Simulation summary

NaIn₃As₂Te₂ (P-4m2, #115) / HSE12 / computed band-gap energy 1.21 eV
WPtS₃Te (P3m1, #156), on the lattice of VPtS3Te / hybrid DFT (HSE06) / computed band-gap energy 0.00 eV
Sc₃Ru₂Ir (P4/mmm, #123), on the lattice of Sc3Ru2Ni / hybrid DFT (HSE06) / computed band-gap energy 0.00 eV
TiTaAlC (P-6m2) / DFT (LDA) / computed band-gap energy 0.00 eV
RbSr₂TaO₅ (Immm, #71), on the lattice of RbBa2TaO5 / hybrid DFT (HSE06) / computed band-gap energy 4.68 eV
HfTaNb (I4mm, #107) / AM05 / computed band-gap energy 0.00 eV
Sc5FeSe6 (P-31m) / hybrid DFT (HSE06) (remark: not the ground state) / computed band-gap energy 0.00 eV
MgSO4 (Cmcm), at 5 GPa / r²SCAN50 / computed band-gap energy 11.95 eV
SrMg2O3 (Immm) / hybrid DFT (HSE06) / computed band-gap energy 4.92 eV
FrNa3I4 (Cmmm) / DD-RSH-CAM / computed band-gap energy 5.47 eV
LiHfRhSn (F-43m, #216) / DD-r²SCANH / computed band-gap energy 1.76 eV
BClBrI (P2₁/m, #11), at 1 GPa / SCAN+rVV10 / computed band-gap energy 3.31 eV
Zr₂TiN (P6₃/mmc, #194) / r²SCAN+D3(BJ)-ATM / computed band-gap energy 0.00 eV
Mg₂Ni₃PdAl₂ (I4mm, #107) / hybrid DFT (HSE06) / computed band-gap energy 0.00 eV
LiHg₂BSe₄ (I-4, #82) / DFT-PBEsol / computed band-gap energy 0.83 eV
ordered Ge₀.₇₅Sn₀.₂₅O₂ (Pmmm, #47) / DFT (r2SCAN) / computed band-gap energy 1.95 eV
Na2SrSbF (P4/mmm), on the lattice of Na2SrBiF / DFT (r2SCAN) / computed band-gap energy 1.32 eV
wolframite-type indium tantalate, +0.5% biaxial strain in the (001) plane / vdW-DF3-opt1 / computed band-gap energy 3.58 eV
BaMg₃La₂ (P4/mmm, #123) / r²SCAN+SOC / computed band-gap energy 0.00 eV
HfTaNbC₂ (Imm2, #44) / optB88-vdW / computed band-gap energy 0.00 eV
MgSiPSb (I212121) / evGW@r²SCAN / computed band-gap energy 1.54 eV
In₂AlGaSe₄ (C2, #5), on the lattice of In2AlGaS4 / DFT-PBEsol / computed band-gap energy 0.00 eV
MoSi2-type Au₂Al (I4/mmm, #139), +1% biaxial strain in the (001) plane / HSE12 / computed band-gap energy 0.00 eV [measured: unstrained Au2Al (phase not stated): band gap 0 eV (metallic, no gap)]
Ca₂PF (Pmmn, #59), +3% biaxial strain in the (001) plane, other dimensions held / DFT (r2SCAN) / computed band-gap energy 1.62 eV